Calculated properties

Calculations on N on O's site in amorphous In-Ga-Zn oxide (In:Ga:Zn = 2:1:3) (at an O site originally bonded to In at 2.05 Å, Zn at 2.16 Å, In at 2.28 Å, In at 2.29 Å) with DD-PBE0 (remark: a learned potential made the glass; not checked against measurements, and a related check on crystals missed; one site in one model) yield a reaction energy ΔE for V_O (charge 0) + ½N₂ → filled site (charge -1) with EF at the conduction band minimum (negative if favourable) of 0.80 eV and a reaction energy ΔE for V_O (charge +2) + ½N₂ → filled site (charge -1) with EF at the conduction band minimum (negative if favourable) of 0.79 eV. Calculations on Cl_O in amorphous In-Ga oxide (In:Ga = 1:1) (per-site values, averaged) with r2SCAN (remark: a learned potential made the glass; not checked against measurements; the sites that gave a value needn't be typical) yield a reaction energy ΔE for V_O (charge 0) + ½Cl₂ → filled site (charge +1) with EF at the conduction band minimum (negative if favourable) of -2.11 eV. With r2SCAN, we obtain for substitutional N at the O site in low-density amorphous InGaZnO₄ (ρ = 4.75 g/cm³) (O site originally coordinated by Ga (1.83 Å) and two In (2.10 and 2.21 Å)) (remark: a learned potential made the glass; not checked against measurements, and a related check on crystals missed; one site in one model) a reaction energy ΔE for V_O (charge 0) + ½N₂ → filled site (charge -1) with EF at the conduction band minimum (negative if favourable) of 1.06 eV and a reaction energy ΔE for V_O (charge +2) + ½N₂ → filled site (charge -1) with EF at the conduction band minimum (negative if favourable) of -0.20 eV. With HSE06, we obtain for N on O's site in amorphous In-Ga oxide (In:Ga = 3:1) (at an O site originally bonded to In at 2.06 Å, In at 2.07 Å, In at 2.10 Å) (remark: a learned potential made the glass; not checked against measurements, and a related check on crystals missed; one site in one model) a reaction energy ΔE for V_O (charge 0) + ½N₂ → filled site (charge -1) with EF at the conduction band minimum (negative if favourable) of 1.72 eV and a reaction energy ΔE for V_O (charge +2) + ½N₂ → filled site (charge -1) with EF at the conduction band minimum (negative if favourable) of 2.37 eV. With HSE06 (relaxed in HSE06), we obtain for F_O in amorphous In-Zn oxide (In:Zn = 5:1) (O site, d(Zn–O) = 1.86, 1.98 Å and d(In–O) = 2.04 Å in the defect-free cell) (remark: a learned potential made the glass; not checked against measurements; one site in one model) a reaction energy ΔE for V_O (charge 0) + ½F₂ → filled site (charge +1) with EF at the conduction band minimum (negative if favourable) of -3.71 eV and a reaction energy ΔE for V_O (charge +2) + ½F₂ → filled site (charge +1) with EF at the conduction band minimum (negative if favourable) of -4.38 eV. With HSE06, we obtain for amorphous Ga₂O₃ with one O atom replaced by Cl (site: O, original bonds: O–Ga 1.90 Å, O–Ga 1.90 Å, O–Ga 1.98 Å) (remark: a learned potential made the glass; not checked against measurements; one site in one model) a reaction energy ΔE for V_O (charge 0) + ½Cl₂ → filled site (charge +1) with EF at the conduction band minimum (negative if favourable) of -0.85 eV and a reaction energy ΔE for V_O (charge +2) + ½Cl₂ → filled site (charge +1) with EF at the conduction band minimum (negative if favourable) of -2.09 eV. Calculations on F_O in amorphous In-Ga-Zn-O (In:Ga:Zn = 3:1:1) (where the host O atom was bonded to Zn at 1.96, 2.06 and 2.14 Å and to In at 2.08 Å) with HSE06 (remark: a learned potential made the glass; not checked against measurements; one site in one model) yield a reaction energy ΔE for V_O (charge 0) + ½F₂ → filled site (charge +1) with EF at the conduction band minimum (negative if favourable) of -4.41 eV and a reaction energy ΔE for V_O (charge +2) + ½F₂ → filled site (charge +1) with EF at the conduction band minimum (negative if favourable) of -4.32 eV. With HISS, we obtain for F_O in amorphous In-Ga-Zn-O (In:Ga:Zn = 1:3:2) (per-site values, averaged) (remark: a learned potential made the glass; not checked against measurements) a reaction energy ΔE for V_O (charge 0) + ½F₂ → filled site (charge +1) with EF at the conduction band minimum (negative if favourable) of -3.88 eV and a reaction energy ΔE for V_O (charge +2) + ½F₂ → filled site (charge +1) with EF at the conduction band minimum (negative if favourable) of -5.32 eV. With DD-PBE0, we obtain for N on O's site in amorphous In-Ga oxide (In:Ga = 1:2) (at an O site originally bonded to Ga at 1.84 Å, In at 2.11 Å, In at 2.19 Å) (remark: a learned potential made the glass; not checked against measurements, and a related check on crystals missed; one site in one model) a reaction energy ΔE for V_O (charge 0) + ½N₂ → filled site (charge -1) with EF at the conduction band minimum (negative if favourable) of -0.49 eV and a reaction energy ΔE for V_O (charge +2) + ½N₂ → filled site (charge -1) with EF at the conduction band minimum (negative if favourable) of -2.78 eV. Calculations on N_O in amorphous In-Ga-Zn-O (In:Ga:Zn = 1:4:1) (site: O, original bonds: O–Ga 1.80 Å, O–Ga 1.81 Å, O–Ga 2.03 Å) with HSE06 (relaxed in HSE06) (remark: a learned potential made the glass; not checked against measurements, and a related check on crystals missed; one site in one model) yield a reaction energy ΔE for V_O (charge 0) + ½N₂ → filled site (charge -1) with EF at the conduction band minimum (negative if favourable) of 1.01 eV and a reaction energy ΔE for V_O (charge +2) + ½N₂ → filled site (charge -1) with EF at the conduction band minimum (negative if favourable) of -1.35 eV. With DD-PBE0, we obtain for F_O in amorphous In-Ga-Zn-O (In:Ga:Zn = 3:2:1) (O position, pre-defect bond distances (Å): 1.87 (Ga), 2.04 (Zn), 2.09 (Zn), 2.10 (In)) (remark: a learned potential made the glass; not checked against measurements; one site in one model) a reaction energy ΔE for V_O (charge 0) + ½F₂ → filled site (charge +1) with EF at the conduction band minimum (negative if favourable) of -4.13 eV and a reaction energy ΔE for V_O (charge +2) + ½F₂ → filled site (charge +1) with EF at the conduction band minimum (negative if favourable) of -4.80 eV. With HSE06, we obtain for N on O's site in amorphous Ga-Zn oxide (Ga:Zn = 1:1) (at an O site originally bonded to Ga at 1.84 Å, Ga at 1.86 Å, Zn at 1.94 Å) (remark: a learned potential made the glass; not checked against measurements, and a related check on crystals missed; one site in one model) a reaction energy ΔE for V_O (charge 0) + ½N₂ → filled site (charge -1) with EF at the conduction band minimum (negative if favourable) of 0.32 eV and a reaction energy ΔE for V_O (charge +2) + ½N₂ → filled site (charge -1) with EF at the conduction band minimum (negative if favourable) of -0.84 eV. With r2SCAN, we obtain for F_O in amorphous In-Ga-Zn-O (In:Ga:Zn = 4:2:3) (first shell of the O site before the defect is introduced: Zn at 2.08 Å, In at 2.11, 2.18 and 2.21 Å) (remark: a learned potential made the glass; not checked against measurements; one site in one model) a reaction energy ΔE for V_O (charge 0) + ½F₂ → filled site (charge +1) with EF at the conduction band minimum (negative if favourable) of -5.11 eV and a reaction energy ΔE for V_O (charge +2) + ½F₂ → filled site (charge +1) with EF at the conduction band minimum (negative if favourable) of -4.61 eV. Calculations on N_O in amorphous In-Zn oxide (In:Zn = 1:1) (per-site values, averaged) with HISS (remark: a learned potential made the glass; not checked against measurements, and a related check on crystals missed) yield a reaction energy ΔE for V_O (charge 0) + ½N₂ → filled site (charge -1) with EF at the conduction band minimum (negative if favourable) of 0.39 eV and a reaction energy ΔE for V_O (charge +2) + ½N₂ → filled site (charge -1) with EF at the conduction band minimum (negative if favourable) of 0.13 eV. Calculations on N on O's site in amorphous In-Ga-Zn oxide (In:Ga:Zn = 4:1:1) (at an O site originally bonded to In at 2.07 Å, In at 2.10 Å, In at 2.23 Å) with DD-PBE0 (remark: a learned potential made the glass; not checked against measurements, and a related check on crystals missed; one site in one model) yield a reaction energy ΔE for V_O (charge 0) + ½N₂ → filled site (charge -1) with EF at the conduction band minimum (negative if favourable) of 1.03 eV and a reaction energy ΔE for V_O (charge +2) + ½N₂ → filled site (charge -1) with EF at the conduction band minimum (negative if favourable) of 0.92 eV. Calculations on N_O in amorphous In-Ga-Zn-O (In:Ga:Zn = 1:2:1) (O site, d(Zn–O) = 1.87, 1.91 Å and d(In–O) = 1.99 Å in the defect-free cell) with DD-PBE0 (remark: a learned potential made the glass; not checked against measurements, and a related check on crystals missed; one site in one model) yield a reaction energy ΔE for V_O (charge 0) + ½N₂ → filled site (charge -1) with EF at the conduction band minimum (negative if favourable) of -0.03 eV and a reaction energy ΔE for V_O (charge +2) + ½N₂ → filled site (charge -1) with EF at the conduction band minimum (negative if favourable) of -2.05 eV. With HSE06 (relaxed in HSE06), we obtain for F_O in amorphous In-Zn oxide (In:Zn = 1:3) (first shell of the O site before the defect is introduced: Zn at 2.02 Å, In at 2.11, 2.11 and 2.45 Å) (remark: a learned potential made the glass; not checked against measurements; one site in one model) a reaction energy ΔE for V_O (charge 0) + ½F₂ → filled site (charge +1) with EF at the conduction band minimum (negative if favourable) of -4.59 eV and a reaction energy ΔE for V_O (charge +2) + ½F₂ → filled site (charge +1) with EF at the conduction band minimum (negative if favourable) of -3.73 eV. Calculations on N_O in amorphous In-Zn oxide (In:Zn = 1:5) (O site, d(O–Zn) = 1.94, 1.94, 2.03, 2.14 Å in the pristine structure) with r2SCAN (remark: a learned potential made the glass; not checked against measurements, and a related check on crystals missed; one site in one model; in a larger cell the conduction band may take its electrons) yield a reaction energy ΔE for V_O (charge 0) + ½N₂ → filled site (charge -1) with EF at the conduction band minimum (negative if favourable) of 1.23 eV and a reaction energy ΔE for V_O (charge +2) + ½N₂ → filled site (charge -1) with EF at the conduction band minimum (negative if favourable) of 2.32 eV. With r2SCAN, we obtain for F_O in amorphous In-Zn oxide (In:Zn = 1:2) (at an O position whose bonds measured 2.02 and 2.04 Å to Zn and 2.09 and 2.16 Å to In before the defect was created) (remark: a learned potential made the glass; not checked against measurements; one site in one model) a reaction energy ΔE for V_O (charge 0) + ½F₂ → filled site (charge +1) with EF at the conduction band minimum (negative if favourable) of -5.01 eV and a reaction energy ΔE for V_O (charge +2) + ½F₂ → filled site (charge +1) with EF at the conduction band minimum (negative if favourable) of -4.20 eV. Calculations on F on O's site in amorphous In-Zn oxide (In:Zn = 2:1) (at an O site originally bonded to In at 2.04 Å, In at 2.05 Å, In at 2.11 Å) with HSE06 (remark: a learned potential made the glass; not checked against measurements; one site in one model) yield a reaction energy ΔE for V_O (charge 0) + ½F₂ → filled site (charge +1) with EF at the conduction band minimum (negative if favourable) of -4.23 eV and a reaction energy ΔE for V_O (charge +2) + ½F₂ → filled site (charge +1) with EF at the conduction band minimum (negative if favourable) of -4.05 eV. With HSE06, we obtain for F on O's site in amorphous Ga-Zn oxide (Ga:Zn = 2:1) (at an O site originally bonded to Ga at 1.87 Å, Ga at 1.90 Å, Ga at 1.94 Å) (remark: a learned potential made the glass; not checked against measurements; one site in one model) a reaction energy ΔE for V_O (charge 0) + ½F₂ → filled site (charge +1) with EF at the conduction band minimum (negative if favourable) of -3.42 eV and a reaction energy ΔE for V_O (charge +2) + ½F₂ → filled site (charge +1) with EF at the conduction band minimum (negative if favourable) of -4.74 eV. With DD-PBE0, we obtain for N_O in amorphous In-Ga-Zn-O (In:Ga:Zn = 2:1:1) (O site originally coordinated by Ga (1.87 Å) and two In (2.10 and 2.25 Å)) (remark: a learned potential made the glass; not checked against measurements, and a related check on crystals missed; one site in one model) a reaction energy ΔE for V_O (charge 0) + ½N₂ → filled site (charge -1) with EF at the conduction band minimum (negative if favourable) of -0.03 eV and a reaction energy ΔE for V_O (charge +2) + ½N₂ → filled site (charge -1) with EF at the conduction band minimum (negative if favourable) of -0.48 eV. With HISS, we obtain for Cl on O's site in amorphous In-Ga oxide (In:Ga = 1:5) (at an O site originally bonded to Ga at 1.89 Å, Ga at 1.93 Å, Ga at 2.06 Å, Ga at 2.28 Å) (remark: a learned potential made the glass; not checked against measurements; one site in one model; includes a lasting rearrangement of the glass; a lower form of another sort isn't counted) a reaction energy ΔE for V_O (charge 0) + ½Cl₂ → filled site (charge +1) with EF at the conduction band minimum (negative if favourable) of -1.90 eV and a reaction energy ΔE for V_O (charge +2) + ½Cl₂ → filled site (charge +1) with EF at the conduction band minimum (negative if favourable) of -2.11 eV. Calculations on N on O's site in amorphous In-Ga-Zn oxide (In:Ga:Zn = 10:1:1) (at an O site originally bonded to Ga at 1.87 Å, In at 2.19 Å, In at 2.31 Å) with HSE06 (remark: a learned potential made the glass; not checked against measurements, and a related check on crystals missed; one site in one model) yield a reaction energy ΔE for V_O (charge 0) + ½N₂ → filled site (charge -1) with EF at the conduction band minimum (negative if favourable) of 0.49 eV and a reaction energy ΔE for V_O (charge +2) + ½N₂ → filled site (charge -1) with EF at the conduction band minimum (negative if favourable) of 1.42 eV. Calculations on N_O in amorphous In-Ga-Zn-O (In:Ga:Zn = 2:3:1) (at an O position whose bonds measured 1.95 and 2.12 Å to Ga and 2.13 and 2.30 Å to In before the defect was created) with HSE06 (remark: a learned potential made the glass; not checked against measurements, and a related check on crystals missed; one site in one model) yield a reaction energy ΔE for V_O (charge 0) + ½N₂ → filled site (charge -1) with EF at the conduction band minimum (negative if favourable) of -0.31 eV and a reaction energy ΔE for V_O (charge +2) + ½N₂ → filled site (charge -1) with EF at the conduction band minimum (negative if favourable) of -0.63 eV. Calculations on Cl_O in amorphous In-Ga-Zn-O (In:Ga:Zn = 1:1:2) (where the removed O had bonds to In (2.04 and 2.17 Å) and Zn (2.07 and 2.10 Å)) with r2SCAN (remark: a learned potential made the glass; not checked against measurements; one site in one model; includes a lasting rearrangement of the glass) yield a reaction energy ΔE for V_O (charge 0) + ½Cl₂ → filled site (charge +1) with EF at the conduction band minimum (negative if favourable) of -2.39 eV and a reaction energy ΔE for V_O (charge +2) + ½Cl₂ → filled site (charge +1) with EF at the conduction band minimum (negative if favourable) of -3.15 eV. With HISS, we obtain for F on O's site in amorphous In-Ga-Zn oxide (In:Ga:Zn = 1:3:6) (at an O site originally bonded to Ga at 1.82 Å, Zn at 1.87 Å, Zn at 1.94 Å) (remark: a learned potential made the glass; not checked against measurements; one site in one model) a reaction energy ΔE for V_O (charge 0) + ½F₂ → filled site (charge +1) with EF at the conduction band minimum (negative if favourable) of -3.49 eV and a reaction energy ΔE for V_O (charge +2) + ½F₂ → filled site (charge +1) with EF at the conduction band minimum (negative if favourable) of -5.42 eV. Calculations on amorphous In₂O₃ with one O atom replaced by N (O site, d(O–In) = 2.12, 2.15, 2.17, 2.47 Å in the pristine structure) with HSE06 (remark: a learned potential made the glass; not checked against measurements, and a related check on crystals missed; one site in one model) yield a reaction energy ΔE for V_O (charge 0) + ½N₂ → filled site (charge -1) with EF at the conduction band minimum (negative if favourable) of 1.09 eV and a reaction energy ΔE for V_O (charge +2) + ½N₂ → filled site (charge -1) with EF at the conduction band minimum (negative if favourable) of 1.88 eV. With HISS, we obtain for F_O in amorphous In-Ga-Zn-O (In:Ga:Zn = 5:1:3) (first shell of the O site before the defect is introduced: Zn at 2.06 Å, In at 2.09, 2.12 and 2.46 Å) (remark: a learned potential made the glass; not checked against measurements; one site in one model) a reaction energy ΔE for V_O (charge 0) + ½F₂ → filled site (charge +1) with EF at the conduction band minimum (negative if favourable) of -4.68 eV. Calculations on N on O's site in amorphous In-Ga-Zn oxide (In:Ga:Zn = 5:1:6) (at an O site originally bonded to Ga at 1.83 Å, Zn at 1.90 Å, In at 2.20 Å) with r2SCAN (remark: a learned potential made the glass; not checked against measurements, and a related check on crystals missed; one site in one model) yield a reaction energy ΔE for V_O (charge 0) + ½N₂ → filled site (charge -1) with EF at the conduction band minimum (negative if favourable) of 1.40 eV and a reaction energy ΔE for V_O (charge +2) + ½N₂ → filled site (charge -1) with EF at the conduction band minimum (negative if favourable) of 2.78 eV.